Computed values

hexagonal Nb2PdAl3 (No. 194), (10-10) facet, 13.5 Å film / mTASK / theoretical E_gap 0.00 eV
CrMnNi6 (P4/mmm), neutral Ni vacancy (next to 4 Cr and 8 Ni), 32-atom cell, from the pure elements / PBEsol / formation energy 2.02 eV
L12 TiIr3, W_Ir defect, 1 in 24 / r2SCAN / D(E) averaged from about 0.4 eV below to about 0.4 eV above E_F 0.672 states/eV per atom
hexagonal YGaO3 (No. 185), C_Ga defect, 1 in 6 / LDA (remark: doubtful: it includes the strain energy of another functional's geometry) / energy of substitution 5.71 eV
hexagonal Ti4SnN2O (No. 187), (11-20) facet, 7.6 Å film / SevenNet-l3i5 (machine-learned potential) / surface energy σ 1.36 J/m^2
ScPbIO6 (P312), (11-20) surface, 8.1 Å film / mBEEF / IP 7.62 eV
trigonal Rb2NaRhCl6 (No. 164), (10-10) facet, 6.0 Å film / PBEsol / CBM depth below vacuum 3.40 eV
rhombohedral BaFe2B2O7 (No. 155), N_O defect (2-fold site), 1 in 28 / HSE06 (remark: not the ground state; doubtful) / theoretical width of the largest electronic gap close to E_F 1.841 eV / theoretical ε(lowest unoccupied) − ε(highest occupied) 1.841 eV / net spin magnetic moment per cell 35 Bohr magnetons / largest local magnetic moment (spin contribution) 4.178 Bohr magnetons
monoclinic In2GaAl3N6 (No. 6), neutral V_In defect (site 2 of 2), 24-atom cell, from the pure elements / HSE06 (remark: doubtful: it includes the strain energy of another functional's geometry) / formation energy 5.92 eV
orthorhombic Ga7AsSb6 (No. 44), neutral As_Sb defect (site 2 of 3), 28-atom cell / HSE06 / theoretical width of the largest electronic gap close to E_F 0.511 eV / theoretical ε(lowest unoccupied) − ε(highest occupied) 0.511 eV
wolframite-type ScTaO4, Au_Sc defect, 1 in 4 / TASK / net spin magnetic moment per cell 2 Bohr magnetons / largest local magnetic moment (spin contribution) 0.963 Bohr magnetons
trigonal GeSiC (No. 164), neutral Si_Ge defect, 24-atom cell, from the pure elements / LAK (remark: doubtful: it includes the strain energy of another functional's geometry) / formation energy -0.44 eV
tetragonal Nb5W3 (No. 123), neutral V_W defect (site 1 of 2), 32-atom cell, Nb-rich / rMS-RPBEl (remark: doubtful: it includes the strain energy of another functional's geometry) / formation energy 2.75 eV
Ga4P3As (P2221), neutral P vacancy (site 1 of 3), 32-atom cell, from the pure elements / r2SCAN / formation energy 3.75 eV
Rh (Fm-3m), (001) surface, 9.4 Å film / r2SCAN / surface energy σ 2.61 J/m^2
RbBaBr3 (Pmmn), Cs substituting for Rb, 1 in 6 / LDA (remark: doubtful: it includes the strain energy of another functional's geometry) / energy of substitution -0.18 eV
CaMg8Y3 (P3m1), La substituting for Y (next to 3 Ca, 12 Mg and 1 Y), 1 in 9 / PBEsol+SOC / D(E) averaged from about 0.4 eV below to about 0.4 eV above E_F 0.991 states/eV per atom
PtNi2B (Cmcm), (001) surface, 10.5 Å film / LDA (remark: doubtful: it includes the strain energy of another functional's geometry) / surface energy σ 2.57 J/m^2
monoclinic ordered Mg0.5Cd0.25Zn0.25Te (No. 8) / r2SCAN / cell length a 15.00 Å / lattice constant b 4.514 Å / unit cell dimension c 7.849 Å
pyrochlore Sc2Si2O7, Sn_Sc defect, 1 in 8 / r2SCAN / energy of substitution 7.73 eV
hexagonal TaNbCN (No. 186), neutral Nb_Ta defect, 32-atom cell / r2SCAN / D(E) averaged from about 0.4 eV below to about 0.4 eV above E_F 0.301 states/eV per atom
trigonal BaIrPdO6 (No. 149), (11-20) facet, 5.2 Å film / PBEsol / D(E) averaged from about 0.2 eV below to about 0.2 eV above E_F 0.578 states/eV per atom / spin polarization near E_F -18.82 %
Sc4TiAs5, (100) film, about 8 Å thick ({310} on the underlying cubic axes), with Lu for the outermost Sc / r2SCAN / D(E) averaged from about 0.2 eV below to about 0.2 eV above E_F 0.376 states/eV per atom
tetragonal Sc2ZrAl5 (No. 139), neutral Zr_i defect, 32-atom cell, from the pure elements / PET-OMat-S (machine-learned potential) / formation energy 2.19 eV